Compound & Space group & Functional & Result \\
\hline
MgCaBaBr6 & P-31c & r²SCAN+rVV10 shifted to the HSE06 gap & refractive index at 589 nm (across c) 1.80; refractive index at 589 nm (along c) 1.79 \\
MgCr2S4 & P-3m1 & r²SCAN+rVV10 & quadrupole coupling size (Cr) 1.29 MHz; highest NQR line (Cr) 0.645 MHz \\
CH2ClI & Pna21 & r²SCAN+rVV10 & electron mass (along c) 1.7 m_e; electron mass (along a) 2.0 m_e; electron mass (along b) 4.7 m_e \\
ordered Mg0.5Hg0.5Se & C2/m & r²SCAN+rVV10 & mean electron effective mass 0.40 electron masses \\
Hg2AgRb3Cl8 & P-3m1 & r²SCAN+rVV10 shifted to the HSE06 gap & calculated onset above band gap 0.33 eV; onset of direct absorption at 10 per μm 3.59 eV; direct absorption at 589 nm 0.00 per μm; efficiency of an ideal solar cell 0.5 μm thick by direct absorption 5.2 % \\
Rh5RuNi2 & I4/mmm & r2SCAN meta-GGA & calculated band gap 0.00 eV \\
CoGeIrO6 & P-31c & r²SCAN+U shifted to the HSE06 gap & refractive index at long wavelengths 3.14; electronic permittivity 9.83; refractive index at 589 nm 3.52; birefringence at long wavelengths 0.497; birefringence at 589 nm 0.103; onset of direct absorption at 1 per μm 1.29 eV \\
ReAg6F12 & R-3 & r2SCAN meta-GGA & resistivity times mean free path along worst axis 127 ×10⁻¹⁶ Ω m²; spin polarisation of current 100 % \\